an unsupported 5-cation-layer HfO2 (101) slab cleaved from the tetragonal P42/nmc phase (indexing cell 3.6 Å × 3.6 Å × 5.2 Å, NH3 uptake of 1 per 45 Å² per side) was studied in r²SCAN+rVV10 (remark: not checked against measurements; it may have no barrier to the lower form; only metastable), where its effective co-ordination number of cation layer 1, counting inwards from each face and averaging the two equals 5.95, its effective co-ordination number of cation layer 2, counting inwards from each face and averaging the two equals 6.7 and its effective co-ordination number of cation layer 3, counting inwards from each face and averaging the two equals 6.8.
Within r²SCAN+rVV10, a free-standing ZrO2 slab (parent phase: polar orthorhombic Pca21, orientation: (101), cation layers: 8) (polar c axis, coverage of 4 H2O per 37 Å² on each face) (remark: not checked against measurements; it may have no barrier to the lower form; only metastable) is found to have an ECoN in cation layer 1 (numbered from the positive face of the polarization) of 6.4, an ECoN in cation layer 2 (numbered from the positive face of the polarization) of 6.4, an ECoN in cation layer 3 (numbered from the positive face of the polarization) of 6.5, an ECoN in cation layer 4 (numbered from the positive face of the polarization) of 6.3, an ECoN in cation layer 5 (numbered from the positive face of the polarization) of 6.5 and an ECoN in cation layer 6 (numbered from the positive face of the polarization) of 6.3.
a free-standing Hf0.5Zr0.5O2 slab (parent phase: polar orthorhombic Pca21, orientation: (111), cation layers: 5) (polar axis: c, ordering: alternate Hf/Zr planes, positive-face adsorbate: Cl⁻, negative-face adsorbate: H⁺, coverage: 1 of each per 45 Å² cell) was studied in r²SCAN+rVV10 (remark: not checked against measurements), where its ECoN in cation layer 1 (numbered from the positive face of the polarization) equals 6.0, its ECoN in cation layer 2 (numbered from the positive face of the polarization) equals 6.7, its ECoN in cation layer 3 (numbered from the positive face of the polarization) equals 6.8, its ECoN in cation layer 4 (numbered from the positive face of the polarization) equals 6.8 and its ECoN in cation layer 5 (numbered from the positive face of the polarization) equals 5.9.